DFT results

Rb2ZrClI4Br [I4mm] by DFT-PBEsol (remark: doubtful) -> hole effective mass (harmonic mean over directions) 0.761 m₀